Simulation summary

According to DFT-PBEsol, wurtzite AlN alloyed with In at 16.7% of the cation sites ((0001) film with εxx = εyy = +3% in the film plane, one Al40In8N48 SQS supercell, all dipoles reversed together via the layered hexagonal structure) (remark: not checked against measurements) has a barrier height for polarization switching of 273.3 meV per formula unit, an end-point energy difference of the switching path (final minus initial) at fixed dopant arrangement of 0.0 meV per formula unit and a spontaneous polarization Ps (half the switched charge along c) of 116.1 μC/cm2.
According to r2SCAN+rVV10, polar orthorhombic (Pca21) Hf0.5Zr0.5O2 with La on 3.12% of the cation sites, Sc on 3.12% of the cation sites and compensating vacancies on 1.56% of the O sites (stress-free, one quasi-random Hf15Zr15LaScO63 cell, uniform polarization reversal through the tetragonal structure) (remark: not checked against measurements; the tetragonal structure is distorted) has a barrier height for polarization switching of 55.8 meV per formula unit, an end-point energy difference of the switching path (final minus initial) at fixed dopant arrangement of 27.1 meV per formula unit and a spontaneous polarization Ps (half the switched charge along c) of 48.5 μC/cm2.
At the PBEsol on r2SCAN+rVV10 geometries level, a free-standing (001) film of 4 cation layers cut from monoclinic (P21/c) HfO2 (with 2 × (O replaced by 2 F) on each face per 26 Å² cell) (remark: not checked against measurements) shows an E_surf (mean of both faces, relative to the crystal and free HF and H2O at 0 K) of -0.90 J m⁻², a formation energy relative to bulk monoclinic P21/c and gas-phase HF and H2O at 0 K of -368.8 meV per cation, a ΔE_rxn per O exchanged for 2 F (clean-slab reference, HF consumed, H2O formed, negative if favored) of -2.116 eV and an absolute vacuum-level difference between the two surfaces of 0.00 eV.
According to harmonic transition-state theory on optB88-vdW//rev-vdW-DF2, the reaction SiHCl3* → SiCl3* + H* on Si-terminated tetragonal MoSi2(112) precovered with 12.1 O per nm² (1.24 nm² cell) (remark: the same calculation in rev-vdW-DF2 missed its lab check on clean surfaces' barriers; the layer has a lower arrangement that the search missed; the surface itself rearranges; may include a further rebuilding of the surface; only an estimate, as no saddle converged) has a common logarithm of the reaction probability per surface collision from the gas phase at 300 °C, layer blocking not included of -7.0.
At the PBEsol on HSE06 geometries level, the Fe_Sn defect in rutile O2Sn (P42/mnm, No. 136) (charge -1, spin 5/2, about D2h symmetry, nucleus: Sn with 6 O at 2.06 to 2.07 Å, 5.86 Å from the atom with the most spin, mean of 4 alike) shows an integrated spin magnetization in the atom's Voronoi volume of 0.000 electrons.
At the rev-vdW-DF2 level, free-standing single layer of 1T-SnSe2 with one adsorbed tin atom (remark: depends on the cell's size; a carrier spreads over the cell; not checked against measurements) shows a neutral-defect formation energy with μ_Sn from α-Sn of -0.30 eV, a defect formation energy in the neutral charge state, Sn-rich limit of -0.30 eV and a defect formation energy in the neutral charge state, Se-rich limit of 0.51 eV.
According to transition-state theory on HSE06-D3(BJ)//r2SCAN+rVV10, the reaction O-H* + HfCl4 → O-HfCl3* + HCl on hydroxyl-covered hexagonal La2O3(0001) (OH coverage 10.0 nm⁻²) (10 Pa gas pressure, 1.20 nm² cell) (remark: r2SCAN+rVV10 missed its lab check on sticking probabilities; a higher saddle may lie on the way; includes a rearrangement of the surface; other bonds change too; the saddle may be that of another motion; the slab has a lower form; the surface has many forms, and lower ones may exist; with estimated vibrations) has a log10 of the net turnover frequency in s⁻¹ at 150 °C, neglecting competing reactions of -4.2, a log10 of the net turnover frequency in s⁻¹ at 250 °C, neglecting competing reactions of -0.9, a log10 of the net turnover frequency in s⁻¹ at 350 °C, neglecting competing reactions of 1.3 and a log10 of the net turnover frequency in s⁻¹ at 450 °C, neglecting competing reactions of 2.9.
According to RPBE, S at the coincidence interface of Rh(111) with Ti-terminated TiN(111) (one solute atom per 1.00 nm², matched at 16:13 surface cells, rotated by 13.9°, TiN strained by -0.4% and -0.4%) (remark: not checked against measurements; an idealized interface, with no sites tried inside the TiN) has a segregation energy at the most stable site, relative to a substitutional site in bulk Rh (negative = favorable segregation) of -0.65 eV.